First-principles data

Task: estimate the r2SCAN+rVV10 result for one Xe atom in vitreous GeS2 (at one cell's lowest site, centred 3.34 Å from the nearest atom of the undisturbed glass, closest contact Xe to S 3.51 Å, at rest) (remark: a learned potential made the glass).
Answer: Bader charge of Xe 0.03 e, largest displacement of an atom of the glass 0.24 Å and strain energy of the glass 0.07 eV